Simulation summary

SevenNet-0 (machine-learned potential) run on Ag4CuCo3 (P4/mmm) finished: formation energy from the elements = 0.38 eV per atom
SevenNet-l3i5+D3(BJ) (machine-learned potential) run on ordered HgSe0.5Te0.5 (I2_12_12_1) finished: ΔE relative to the I-42m configuration = -0.489 meV atom⁻¹
PBEsol+DMFT run on Ir2NiSe4 (C2/m), uniaxially strained by -0.8% along [001] finished: computed band gap = 0.00 eV
LDA (VWN) run on Ti2SSeTe2 (R3m) (remark: doubtful: the gap is so narrow that the bands may be crossed or inverted) finished: computed direct band gap = 0.469 eV
r2SCAN meta-GGA run on RhTa4Si (I422) finished: single-crystal elastic constant C33 = 364.5 GPa, single-crystal elastic constant C44 = 103.4 GPa, Poisson's ratio from the Hill-averaged bulk and shear moduli = 0.323, longitudinal sound speed in the polycrystalline material = 4.995 km/s, aggregate shear-wave velocity VS = 2.556 km/s, elastic-constant Debye temperature TD = 334.3 K
AK13 run on cobalt(III) chloride (CoCl3) (R-3) finished: lowest photon energy hν with α ≥ 10 μm⁻¹ = 1.938 eV, reflectivity at 589 nm = 24.85 %, n(589 nm) = 2.781, k (589 nm) = 0.711, n(193 nm) = 0.073, k (193 nm) = 0.473
r2SCAN meta-GGA run on TiCoNiAl (P4222) finished: incompressibility = 185 GPa
HSE06 hybrid DFT run on Cd6Hg2S7Se (P3m1), biaxially strained by +1% in the (11-20) plane finished: computed band gap = 1.22 eV
WC run on Au2Nb5 (I4/mmm) finished: D(E) averaged from about 0.2 eV below to about 0.2 eV above EF = 0.970 states/eV per atom
DFT (PBEsol) run on PdSc2Si2 (C2/m), uniaxially strained by +1.2% along [001] (remark: doubtful: the average over energy may be far from the value at the Fermi level itself, and can even change the other way) finished: D(E) averaged from about 0.2 eV below to about 0.2 eV above EF = 0.716 states/eV per atom
PBEsol+DMFT run on Ga6Ni5Mn (Immm), biaxially strained by +2% in the (001) plane (remark: not the ground state) finished: largest lasting magnetic moment of any d shell in the paramagnetic regime = 2.137 μB, largest instantaneous d-shell moment m_inst = 2.698 μB
optB88-vdW run on CuAg9 (C2/m) finished: D(E) averaged from about 0.2 eV below to about 0.2 eV above EF = 0.245 states/eV per atom